Formula  Symmetry  Case  Functional  Result
Fe3Co4Pd3  P3m1  Cu_Pd defect (site 3 of 3), 16.7% Cu  DFT-LDA  mean density of states in a window of roughly ±0.4 eV centred on EF 1.314 states/eV per atom; near-EF spin polarization -41.14 %; net spin magnetic moment per cell 30.39 μ_B; maximum local spin moment 2.618 μ_B
ordered SnS1.25Te0.75  P3m1  Cl_S defect (site 4 of 5), 1 in 15  rVV10  mean density of states in a window of roughly ±0.4 eV centred on EF 0.493 states/eV per atom